Calculated properties

Task: estimate the PBEsol+D3(BJ) result for a freestanding sheet of BiSb3Te3Se3 (remark: doubtful: it includes the strain energy of another functional's geometry).
Answer: mixing enthalpy ΔH_mix with respect to BiSb3Te6 and BiSb3Se6 in the same 2D structure -1.689 meV/atom